Relaxed structures from a DFT study of these cases:
- an O vacancy with added H near the interface of SiO2 on the polar faces of GaN
- an O vacancy near the interface of SiO2 on the polar faces of GaN

They can include metastable forms and reference structures, such as a clean host or a free molecule. Learned potentials proposed many of the starting structures, and made any amorphous part.

A periodic cell (Ga79H7N75O72Si33, net moment 1 μB), relaxed in r2SCAN:
266
Lattice="11.4786 0 0 -0.4415 11.4701 0 0.483 -0.349 25.1699" pbc="T T T"
N 2.295 8.883 0.423
N 8.461 7.24 0.501
N 4.597 11.15 0.578
N 9.381 4.219 0.685
N 6.251 4.92 0.725
N 3.222 5.771 0.701
N 0.114 6.514 0.707
N 5.414 8.052 0.667
N 1.891 0.5 0.834
N 1.012 3.509 0.835
N 10.711 9.602 0.812
N 7.726 10.389 0.818
N 10.317 1.224 0.89
N 7.2 1.963 0.873
N 4.113 2.764 0.946
Ga 10.255 7.774 1.246
Ga 4.074 9.386 1.2
Ga 3.725 0.923 1.331
Ga 8.016 5.469 1.259
Ga 1.878 7.096 1.254
Ga 7.201 8.587 1.314
Ga 1.027 10.13 1.314
Ga 6.762 0.151 1.363
Ga 8.978 2.468 1.421
Ga 2.765 4.035 1.426
Ga 11.121 4.775 1.355
Ga 5 6.241 1.355
Ga 0.566 1.745 1.487
Ga 5.885 3.225 1.506
Ga 9.455 10.926 1.481
N 8.065 5.539 3.245
N 1.901 7.088 3.229
N 10.256 7.82 3.232
N 4.096 9.359 3.195
N 6.76 0.164 3.32
N 3.688 0.934 3.307
N 11.151 4.767 3.311
N 4.992 6.298 3.292
N 7.197 8.578 3.262
N 1.026 10.114 3.269
N 0.589 1.724 3.404
N 8.958 2.481 3.37
N 5.879 3.234 3.417
N 2.773 4.022 3.357
N 9.423 10.888 3.401
Ga 1.922 0.424 3.946
Ga 3.222 5.82 3.934
Ga 0.126 6.569 3.893
Ga 8.513 7.304 3.929
Ga 5.42 8.091 3.905
Ga 2.356 8.855 3.913
Ga 10.745 9.583 3.938
Ga 4.553 11.121 3.938
Ga 10.294 1.215 4.007
Ga 7.199 1.942 3.995
Ga 4.096 2.723 3.982
Ga 1.006 3.519 3.987
Ga 9.379 4.281 3.954
Ga 6.321 5.041 3.968
Ga 7.64 10.358 3.956
N 1.912 0.432 5.895
N 10.299 1.212 5.949
N 7.191 1.96 5.93
N 4.101 2.74 5.928
N 1.01 3.512 5.92
N 9.382 4.286 5.905
N 6.316 5.05 5.913
N 3.239 5.821 5.878
N 0.137 6.574 5.863
N 8.518 7.322 5.894
N 5.438 8.093 5.869
N 2.363 8.865 5.868
N 10.756 9.604 5.892
N 7.645 10.368 5.907
N 4.561 11.132 5.894
Ga 3.676 0.938 6.529
Ga 0.605 1.715 6.545
Ga 8.954 2.493 6.535
Ga 5.881 3.263 6.545
Ga 2.778 4.047 6.522
Ga 11.157 4.79 6.515
Ga 1.913 7.085 6.51
Ga 10.283 7.835 6.533
Ga 1.04 10.124 6.539
Ga 9.419 10.874 6.527
Ga 6.765 0.173 6.558
Ga 8.065 5.551 6.581
Ga 4.997 6.323 6.566
Ga 7.192 8.594 6.558
Ga 4.125 9.353 6.553
N 1.927 7.092 8.445
N 6.781 0.184 8.506
N 3.682 0.951 8.474
N 0.623 1.717 8.51
N 8.947 2.491 8.466
N 5.883 3.277 8.493
N 2.765 4.07 8.454
N 11.154 4.784 8.457
N 8.055 5.548 8.546
N 5.007 6.325 8.526
N 10.278 7.852 8.501
N 7.199 8.606 8.518
N 4.141 9.354 8.502
N 1.055 10.141 8.502
N 9.44 10.878 8.476
Ga 10.284 1.221 9.036
Ga 4.085 2.778 9.031
Ga 0.17 6.568 9.042
Ga 7.187 1.983 9.137
Ga 1.021 3.541 9.096
Ga 9.397 4.257 9.13
Ga 10.779 9.637 9.13
Ga 4.564 11.144 9.131
Ga 1.954 0.435 9.155
Ga 6.283 5.04 9.236
Ga 3.236 5.831 9.168
Ga 8.499 7.331 9.162
Ga 5.449 8.093 9.236
Ga 2.377 8.85 9.159
Ga 7.679 10.386 9.156
N 10.299 1.232 10.948
N 4.03 2.828 10.915
N 0.174 6.57 10.956
N 7.17 1.992 11.095
N 0.984 3.529 11.072
N 9.393 4.221 11.055
N 3.23 5.84 11.097
N 2.385 8.857 11.073
N 10.832 9.615 11.142
N 7.746 10.411 11.1
N 4.559 11.19 11.062
N 1.975 0.466 11.241
N 8.521 7.324 11.167
N 5.492 8.092 11.204
N 6.256 5.013 11.262
Ga 0.562 1.72 11.439
Ga 10.33 7.808 11.422
Ga 11.142 4.828 11.645
Ga 6.786 0.186 11.69
Ga 3.807 1.091 11.663
Ga 8.958 2.446 11.726
Ga 5.761 3.17 11.692
Ga 9.524 10.941 11.707
Ga 2.761 4.067 11.754
Ga 8.079 5.482 11.763
Ga 1.903 7.089 11.792
Ga 4.933 6.343 11.938
Ga 7.241 8.663 11.86
Ga 4.134 9.402 11.861
Ga 1.139 10.098 11.852
O 4.867 2.053 13.17
O 10.702 -0.067 13.338
H 2.706 3.963 13.274
H 1.699 7.063 13.308
O 6.584 -0.145 13.444
O 11.056 5.368 13.37
O 8.963 1.925 13.468
O 8.37 5.259 13.519
O 7.403 8.977 13.662
O 1.568 9.913 13.662
O 4.756 6.357 13.788
Si 9.734 0.792 14.331
Si 9.765 5.329 14.314
Si 6.978 10.349 14.403
Si 4.893 2.397 14.766
O 6.086 3.496 14.925
O 3.179 8.072 15.046
Si 2.277 9.369 14.956
O 8.257 11.177 14.992
Si 3.93 6.607 15.142
H 3.466 10.517 15.129
O 3.449 2.917 15.263
O 9.879 4.064 15.303
O 2.757 5.478 15.338
O 9.733 6.671 15.266
O 10.616 1.521 15.49
O 5.196 1.077 15.675
O 0.898 3.47 15.744
O 5.912 10.095 15.654
Si 2.422 3.996 15.914
O 7.443 5.664 16.038
Si 10.841 3.027 16.053
Si 4.666 11.001 16.054
Si 6.815 4.159 16.222
O 1.467 9.596 16.298
Si 8.603 6.779 16.41
O 4.809 6.681 16.541
O 8.212 8.357 16.626
O 7.849 3.08 16.831
O 10.435 9.836 16.863
O 5.628 4.336 17.319
O 2.661 4.03 17.491
Si 8.956 9.529 17.48
Si 0.421 9.587 17.529
O 4.098 10.727 17.515
O 10.349 3.058 17.621
O 7.975 10.802 17.718
Si 5.289 5.829 17.864
O 9.16 6.331 17.869
Si 8.8 3.019 18.152
O 0.515 8.163 18.309
O 0.856 10.802 18.521
O 6.63 6.318 18.683
Si 2.732 4.804 18.888
O 4.072 5.726 18.922
Si 7.918 0.159 19.039
O 8.51 1.653 18.953
O 9.346 9.085 18.999
Si 4.771 -0.227 19.057
O 6.321 0.176 19.136
O 8.37 4.242 19.141
O 1.445 5.763 19.091
Si 8.165 5.854 19.063
O 3.906 1.123 19.268
Si 0.98 7.235 19.566
O 2.794 3.606 19.951
O 3.918 10.011 20.027
Si 1.106 -0.191 20.073
O 2.265 7.937 20.246
Si 3.061 2.062 20.306
Si 9.38 10.001 20.347
O 1.603 1.321 20.362
O 8.027 10.877 20.37
O 10.583 11.082 20.422
O 8.614 6.533 20.453
O 11.238 7.029 20.628
Si 2.782 9.297 20.952
O 1.529 10.317 21.035
Si 9.785 7.277 21.29
O 9.529 8.868 21.465
O 3.954 2.191 21.641
O 5.345 0.049 22.308
O 3.212 8.912 22.468
Si 4.837 1.49 22.785
O 9.67 6.72 22.829
O 5.737 8.976 23.371
O 6.057 2.255 23.535
O 4.913 4.475 23.496
O 11.078 4.588 23.526
O 2.328 5.083 23.539
O 1.085 7.679 23.515
O 9.777 2.243 23.604
O 8.366 4.422 23.612
O 6.984 6.583 23.64
O 1.126 1.218 23.711
O 7.795 -0.233 23.77
O 4.292 6.925 23.782
Si 2.263 8.721 23.79
O 8.343 8.654 23.799
Ga 5.608 10.715 23.755
O 9.921 10.675 23.794
O 3.704 1.059 23.932
Ga 6.606 4.024 23.948
Ga 0.754 5.917 23.92
Si 8.538 7.068 23.933
O 1.643 10.232 23.856
Si 9.795 3.783 24.032
Ga 10.862 0.915 24.089
Si 3.779 5.405 24.076
Si 5.745 7.582 24.067
Si 2.315 0.309 24.248
Si 8.457 10.19 24.218
H 7.658 1.584 25.016
H 1.502 3.11 24.981
H 11.139 9.371 24.965
H 4.669 2.444 25.101

A periodic cell (Ga79H7N75O72Si33, charge -1), relaxed in r2SCAN:
266
Lattice="11.4786 0 0 -0.4415 11.4701 0 0.483 -0.349 25.1699" pbc="T T T"
N 2.301 8.891 0.419
N 8.468 7.244 0.497
N 4.603 11.157 0.582
N 9.387 4.224 0.688
N 6.256 4.926 0.724
N 3.227 5.778 0.703
N 0.119 6.52 0.708
N 5.421 8.056 0.669
N 1.899 0.508 0.833
N 1.018 3.515 0.836
N 10.718 9.608 0.813
N 7.733 10.394 0.821
N 10.323 1.229 0.891
N 7.206 1.968 0.874
N 4.12 2.77 0.945
Ga 10.262 7.781 1.248
Ga 4.079 9.391 1.199
Ga 3.731 0.93 1.334
Ga 8.021 5.476 1.258
Ga 1.882 7.105 1.253
Ga 7.209 8.59 1.314
Ga 1.036 10.137 1.313
Ga 6.769 0.156 1.365
Ga 8.985 2.473 1.425
Ga 2.772 4.042 1.427
Ga 11.127 4.782 1.358
Ga 5.005 6.247 1.355
Ga 0.572 1.75 1.487
Ga 5.891 3.232 1.507
Ga 9.462 10.931 1.483
N 8.073 5.545 3.244
N 1.908 7.096 3.229
N 10.264 7.826 3.233
N 4.103 9.365 3.194
N 6.769 0.169 3.321
N 3.695 0.94 3.308
N 11.158 4.773 3.312
N 5 6.303 3.292
N 7.206 8.584 3.263
N 1.034 10.12 3.268
N 0.597 1.729 3.403
N 8.966 2.486 3.371
N 5.887 3.24 3.417
N 2.78 4.029 3.357
N 9.432 10.894 3.402
Ga 3.228 5.827 3.937
Ga 0.134 6.576 3.899
Ga 8.522 7.31 3.933
Ga 5.428 8.098 3.908
Ga 2.363 8.862 3.917
Ga 10.755 9.59 3.944
Ga 4.561 11.126 3.941
Ga 1.929 0.429 3.951
Ga 10.303 1.22 4.012
Ga 7.207 1.948 3.999
Ga 4.103 2.729 3.986
Ga 1.013 3.525 3.991
Ga 9.387 4.287 3.959
Ga 6.329 5.047 3.97
Ga 7.649 10.364 3.961
N 1.92 0.437 5.897
N 7.201 1.965 5.929
N 4.108 2.746 5.927
N 1.017 3.517 5.92
N 9.39 4.292 5.907
N 6.326 5.056 5.911
N 3.246 5.828 5.877
N 0.147 6.582 5.866
N 8.53 7.327 5.894
N 5.448 8.099 5.868
N 2.372 8.872 5.868
N 10.768 9.61 5.894
N 7.657 10.374 5.909
N 4.57 11.138 5.893
N 10.309 1.216 5.95
Ga 3.685 0.943 6.536
Ga 8.965 2.497 6.541
Ga 5.89 3.269 6.548
Ga 2.785 4.054 6.527
Ga 11.166 4.797 6.522
Ga 1.922 7.095 6.521
Ga 10.294 7.844 6.545
Ga 9.433 10.878 6.539
Ga 6.774 0.179 6.564
Ga 0.615 1.72 6.556
Ga 8.073 5.558 6.59
Ga 5.005 6.327 6.568
Ga 7.203 8.598 6.562
Ga 4.134 9.359 6.56
Ga 1.051 10.13 6.555
N 6.792 0.19 8.506
N 3.692 0.955 8.473
N 0.633 1.722 8.513
N 8.96 2.494 8.467
N 5.893 3.283 8.488
N 2.772 4.078 8.452
N 11.164 4.792 8.458
N 5.016 6.326 8.519
N 1.936 7.106 8.452
N 10.29 7.863 8.508
N 7.214 8.609 8.513
N 4.153 9.359 8.501
N 1.069 10.147 8.512
N 9.459 10.881 8.483
N 8.063 5.555 8.551
Ga 4.093 2.784 9.032
Ga 10.296 1.224 9.052
Ga 7.197 1.991 9.143
Ga 1.029 3.546 9.105
Ga 9.406 4.261 9.137
Ga 0.18 6.577 9.054
Ga 4.574 11.15 9.143
Ga 1.967 0.441 9.179
Ga 6.287 5.044 9.246
Ga 3.244 5.84 9.176
Ga 8.514 7.339 9.178
Ga 5.464 8.092 9.232
Ga 2.393 8.862 9.187
Ga 10.8 9.645 9.164
Ga 7.693 10.39 9.159
N 4.036 2.834 10.904
N 10.31 1.232 10.961
N 0.185 6.578 10.961
N 7.177 2.005 11.09
N 0.987 3.537 11.074
N 9.4 4.224 11.055
N 3.236 5.85 11.097
N 2.421 8.873 11.095
N 7.761 10.416 11.088
N 4.567 11.188 11.063
N 1.988 0.478 11.236
N 8.536 7.331 11.18
N 5.511 8.085 11.174
N 10.867 9.621 11.175
N 6.256 5.017 11.262
Ga 0.575 1.725 11.451
Ga 10.348 7.816 11.451
Ga 6.801 0.194 11.684
Ga 3.819 1.097 11.686
Ga 8.964 2.449 11.742
Ga 5.759 3.171 11.707
Ga 11.147 4.837 11.652
Ga 9.535 10.937 11.73
Ga 2.772 4.075 11.753
Ga 8.081 5.485 11.763
Ga 1.917 7.104 11.812
Ga 4.17 9.396 11.84
Ga 7.242 8.677 11.869
Ga 1.193 10.117 11.948
Ga 4.937 6.356 11.954
O 4.835 2.058 13.149
H 2.708 3.973 13.269
H 1.688 7.097 13.319
O 10.687 -0.08 13.365
O 6.655 -0.032 13.44
O 11.02 5.383 13.37
H 4.344 9.412 13.357
O 8.989 1.936 13.48
O 8.341 5.216 13.514
O 7.384 9.033 13.65
O 1.79 10.09 13.679
O 4.724 6.376 13.79
Si 9.732 5.313 14.318
Si 9.717 0.781 14.36
Si 6.927 10.392 14.427
Si 4.832 2.314 14.775
O 6.049 3.398 14.96
Si 2.537 9.6 15.041
O 8.238 11.182 15.028
Si 3.876 6.648 15.145
O 3.097 8.063 15.068
O 3.403 2.92 15.231
O 9.858 4.053 15.308
O 2.733 5.476 15.33
O 9.675 6.659 15.257
O 10.603 1.515 15.514
O 5.006 0.95 15.597
O 5.83 10.101 15.602
O 0.872 3.483 15.752
Si 2.403 4 15.905
Si 4.391 10.818 15.912
O 7.401 5.622 16.032
Si 10.825 3.024 16.066
Si 6.772 4.113 16.23
O 1.422 9.636 16.233
Si 8.552 6.751 16.408
O 4.782 6.665 16.543
O 8.172 8.327 16.64
O 7.829 3.063 16.849
O 10.4 9.819 16.864
O 5.596 4.313 17.333
O 2.65 4.02 17.484
Si 8.929 9.506 17.478
Si 0.425 9.593 17.467
O 4.094 10.683 17.512
O 10.33 3.063 17.634
O 7.946 10.774 17.728
Si 5.261 5.815 17.858
O 9.127 6.291 17.859
Si 8.781 3.001 18.165
O 0.517 8.173 18.283
O 0.826 10.798 18.503
O 6.606 6.295 18.687
Si 2.711 4.792 18.88
O 4.053 5.71 18.932
Si 4.755 -0.237 19.006
Si 7.887 0.142 19.036
O 8.508 1.629 18.959
O 9.316 9.055 19.001
O 1.426 5.757 19.079
Si 8.14 5.829 19.063
O 6.298 0.188 19.167
O 3.889 1.121 19.237
O 8.348 4.218 19.165
Si 0.973 7.243 19.532
O 2.759 3.591 19.945
O 3.899 10.033 20.037
Si 1.085 -0.213 20.051
O 2.264 7.923 20.233
Si 3.05 2.044 20.28
Si 9.359 9.99 20.332
O 1.597 1.293 20.369
O 8.604 6.518 20.449
O 8.005 10.863 20.372
O 10.56 11.073 20.413
O 11.231 7.039 20.606
Si 2.768 9.294 20.928
O 1.489 10.282 21.024
Si 9.778 7.278 21.267
O 9.51 8.863 21.463
O 3.951 2.182 21.619
O 5.342 0.049 22.318
O 3.201 8.907 22.453
Si 4.834 1.497 22.768
O 9.671 6.722 22.817
O 5.739 8.985 23.381
O 6.058 2.262 23.52
O 4.912 4.478 23.502
O 11.082 4.593 23.531
O 2.329 5.098 23.543
O 1.073 7.694 23.527
O 9.78 2.247 23.609
O 8.369 4.425 23.616
O 6.989 6.589 23.64
O 1.128 1.231 23.72
O 7.802 -0.225 23.778
O 4.301 6.93 23.784
Si 2.262 8.732 23.777
O 8.346 8.659 23.805
Ga 5.613 10.726 23.758
O 9.928 10.678 23.8
O 3.705 1.082 23.929
Ga 6.607 4.025 23.943
Ga 0.752 5.93 23.917
Si 8.546 7.073 23.925
O 1.653 10.247 23.854
Si 9.798 3.788 24.034
Ga 10.866 0.919 24.088
Si 3.782 5.414 24.078
Si 5.752 7.588 24.068
Si 2.322 0.323 24.245
Si 8.462 10.194 24.22
H 7.667 1.588 25.017
H 1.507 3.116 24.983
H 11.146 9.375 24.966
H 4.674 2.447 25.099

A periodic cell (Ga79H7N75O72Si33, charge -1), relaxed in r2SCAN:
266
Lattice="11.4786 0 0 -0.4415 11.4701 0 0.483 -0.349 25.1699" pbc="T T T"
N 2.293 8.876 0.424
N 8.453 7.231 0.488
N 4.586 11.138 0.586
N 9.37 4.211 0.682
N 6.24 4.909 0.729
N 3.214 5.761 0.702
N 0.109 6.508 0.7
N 5.403 8.036 0.673
N 1.883 0.492 0.831
N 1.002 3.499 0.831
N 10.702 9.593 0.807
N 7.712 10.376 0.815
N 10.304 1.216 0.886
N 7.185 1.952 0.878
N 4.102 2.752 0.949
Ga 10.245 7.765 1.241
Ga 4.066 9.373 1.211
Ga 3.713 0.912 1.339
Ga 8.004 5.463 1.256
Ga 1.87 7.088 1.256
Ga 7.19 8.573 1.314
Ga 1.02 10.12 1.309
Ga 6.752 0.138 1.371
Ga 8.965 2.459 1.421
Ga 2.754 4.025 1.428
Ga 11.111 4.767 1.35
Ga 4.989 6.229 1.366
Ga 0.554 1.734 1.483
Ga 5.871 3.215 1.516
Ga 9.443 10.915 1.476
N 8.043 5.527 3.239
N 1.887 7.074 3.231
N 10.238 7.805 3.224
N 4.082 9.345 3.206
N 6.74 0.149 3.325
N 3.672 0.922 3.313
N 11.133 4.752 3.302
N 4.974 6.285 3.303
N 7.176 8.564 3.261
N 1.013 10.099 3.263
N 0.572 1.708 3.397
N 8.936 2.467 3.366
N 5.857 3.224 3.425
N 2.758 4.009 3.356
N 9.402 10.874 3.394
Ga 1.904 0.409 3.948
Ga 9.358 4.27 3.95
Ga 3.204 5.802 3.948
Ga 0.107 6.553 3.893
Ga 8.494 7.291 3.929
Ga 5.403 8.076 3.924
Ga 2.338 8.84 3.922
Ga 10.729 9.57 3.932
Ga 10.275 1.201 4.005
Ga 7.177 1.928 4
Ga 4.074 2.711 3.999
Ga 0.99 3.504 3.985
Ga 6.303 5.029 3.983
Ga 7.62 10.342 3.962
Ga 4.533 11.108 3.953
N 1.891 0.415 5.89
N 10.271 1.196 5.939
N 7.157 1.942 5.931
N 4.07 2.726 5.944
N 0.991 3.49 5.908
N 9.349 4.275 5.891
N 6.289 5.036 5.928
N 3.214 5.797 5.89
N 0.113 6.551 5.855
N 8.492 7.308 5.883
N 5.416 8.072 5.893
N 2.342 8.847 5.876
N 10.734 9.589 5.875
N 7.615 10.348 5.91
N 4.533 11.117 5.911
Ga 0.582 1.696 6.544
Ga 8.924 2.481 6.524
Ga 11.132 4.757 6.509
Ga 1.884 7.063 6.515
Ga 10.258 7.821 6.527
Ga 1.01 10.112 6.545
Ga 9.396 10.853 6.526
Ga 6.742 0.156 6.569
Ga 3.643 0.924 6.553
Ga 5.851 3.248 6.563
Ga 2.741 4.028 6.556
Ga 8.042 5.546 6.597
Ga 4.964 6.3 6.594
Ga 7.179 8.572 6.581
Ga 4.102 9.337 6.57
N 8.9 2.478 8.442
N 11.123 4.724 8.432
N 1.889 7.068 8.446
N 6.748 0.166 8.522
N 3.64 0.939 8.5
N 0.594 1.682 8.486
N 5.844 3.264 8.508
N 2.715 4.048 8.492
N 10.255 7.836 8.465
N 7.191 8.577 8.544
N 4.119 9.339 8.536
N 1.022 10.128 8.497
N 9.405 10.851 8.46
N 8.027 5.552 8.553
N 4.957 6.297 8.565
Ga 10.253 1.205 8.999
Ga 0.105 6.527 9.018
Ga 7.157 1.973 9.143
Ga 4.047 2.768 9.067
Ga 9.361 4.243 9.114
Ga 2.316 8.829 9.125
Ga 4.532 11.155 9.133
Ga 1.899 0.42 9.211
Ga 0.966 3.475 9.15
Ga 3.17 5.81 9.225
Ga 8.534 7.322 9.243
Ga 5.449 8.056 9.225
Ga 10.745 9.597 9.159
Ga 7.661 10.367 9.168
Ga 6.267 5.024 9.261
N 10.214 1.239 10.875
N 3.997 2.816 10.95
N 0.097 6.477 10.881
N 9.337 4.214 11.028
N 7.117 1.977 11.097
N 0.918 3.413 11.121
N 2.343 8.847 11.068
N 10.813 9.632 11.118
N 7.724 10.399 11.118
N 4.524 11.177 11.115
N 3.136 5.835 11.188
N 8.559 7.327 11.213
N 5.465 8.084 11.245
N 1.94 0.444 11.257
N 6.229 5.007 11.28
Ga 4.095 9.367 11.503
Ga 11.101 4.768 11.612
Ga 9.532 10.957 11.627
Ga 6.783 0.18 11.719
Ga 3.74 1.093 11.723
Ga 0.438 1.595 11.658
Ga 8.914 2.454 11.681
Ga 5.726 3.163 11.733
Ga 2.672 4.016 11.796
Ga 8.073 5.507 11.775
Ga 1.707 7.09 11.784
Ga 10.461 7.786 11.851
Ga 7.284 8.633 11.891
Ga 1.075 10.089 11.911
Ga 4.886 6.301 11.967
O 10.988 0.326 13.15
O 4.886 2.051 13.204
H 2.663 3.862 13.313
O 9.002 2.014 13.448
O 11.121 5.248 13.363
O 6.635 -0.145 13.469
O 8.425 5.222 13.514
O 1.657 9.933 13.638
O 7.353 8.935 13.69
O 4.815 6.309 13.8
Si 9.87 0.911 14.24
Si 9.823 5.324 14.299
Si 7.085 10.363 14.405
O 8.53 11.102 14.705
Si 4.97 2.42 14.808
H 0.605 7.883 14.814
O 3.13 8.034 14.806
Si 1.703 8.849 14.844
O 6.12 3.587 14.874
H 3.771 10.607 14.99
Si 3.913 6.635 15.097
O 9.783 6.696 15.211
O 3.511 2.924 15.303
O 2.768 5.473 15.304
O 9.927 4.121 15.363
O 10.639 1.574 15.5
O 5.398 1.194 15.76
O 0.948 3.469 15.783
O 6.173 10.266 15.758
Si 2.473 4.003 15.922
O 7.466 5.765 15.996
Si 4.76 11.053 15.966
Si 10.884 3.07 16.089
Si 6.844 4.254 16.171
O 1.62 9.607 16.292
Si 8.664 6.843 16.359
O 4.772 6.772 16.51
O 8.332 8.434 16.586
O 7.874 3.185 16.809
O 10.567 9.877 16.862
O 5.651 4.438 17.264
O 2.705 4.094 17.497
Si 0.569 9.609 17.503
Si 9.084 9.586 17.46
O 4.201 10.772 17.464
O 10.37 3.09 17.648
O 8.154 10.901 17.688
Si 5.308 5.926 17.814
O 9.197 6.379 17.826
Si 8.805 3.093 18.139
O 0.589 8.185 18.313
O 0.988 10.813 18.521
O 6.659 6.415 18.625
O 8.497 1.735 18.943
Si 2.803 4.854 18.895
O 4.122 5.806 18.908
Si 4.855 -0.226 18.994
Si 8.001 0.206 19.005
Si 8.185 5.933 19.016
O 9.422 9.117 18.985
O 6.413 0.14 19.132
O 8.38 4.321 19.127
O 1.506 5.788 19.147
O 4.016 1.142 19.267
Si 1.027 7.27 19.581
O 2.925 3.646 19.942
Si 1.207 -0.148 20.049
O 3.983 10.024 19.996
O 1.677 1.381 20.302
Si 3.153 2.088 20.272
O 2.289 7.989 20.285
Si 9.468 10.044 20.324
O 8.135 10.946 20.342
O 8.63 6.613 20.411
O 10.687 11.104 20.402
O 11.265 7.056 20.624
Si 2.853 9.351 20.95
O 1.635 10.412 21.059
Si 9.807 7.321 21.268
O 9.582 8.915 21.458
O 3.991 2.202 21.647
O 5.351 0.038 22.32
O 3.251 8.949 22.481
Si 4.845 1.48 22.791
O 9.662 6.732 22.799
O 5.747 8.967 23.389
O 4.913 4.47 23.498
O 11.066 4.597 23.525
O 2.325 5.063 23.542
O 1.114 7.667 23.495
O 6.058 2.243 23.56
O 9.777 2.244 23.596
O 8.359 4.421 23.61
O 6.979 6.577 23.638
O 1.119 1.21 23.71
O 7.788 -0.235 23.777
O 4.285 6.917 23.78
Si 2.279 8.721 23.779
O 8.345 8.651 23.785
Ga 5.601 10.705 23.769
O 9.913 10.673 23.797
O 3.697 1.05 23.927
Ga 0.758 5.914 23.913
Si 8.536 7.066 23.915
O 1.629 10.22 23.862
Si 9.788 3.782 24.029
Ga 6.602 4.014 23.955
Ga 10.854 0.912 24.087
Si 3.775 5.395 24.078
Si 5.739 7.569 24.073
Si 2.309 0.299 24.242
Si 8.448 10.184 24.215
H 7.634 1.572 25.022
H 1.496 3.1 24.977
H 11.132 9.364 24.96
H 4.662 2.43 25.104
